Computed values

Hf3Pt2NiAl3 in P31m, neutral Pt vacancy, 27-atom cell
functional: HSE06
density of states within about 0.4 eV of the Fermi level: 0.242 states/eV per atom